Computed values

r²SCAN predicts that NiCoAs2S2 [P2_1] has a density of 6.16 g/cm³, an energy above competing phases of 14 meV/atom, a cohesive energy of 3.92 eV/atom and a states at Fermi level of 0.21 per eV per atom.